Calculated properties

formula & symmetry & case & theory & remark & pair interaction energy (negative = attractive) [eV] \\
\hline
Ru4SeCl9Br2 & Pmm2 & long dopant–dopant distance & r2SCAN+D3(BJ)-ATM & doubtful: it includes the strain energy of another functional's geometry & 0.083 \\
Rh6Sn6SbS5 & P-1 & middle pair & DFT (PBEsol) & doubtful & 0.143 \\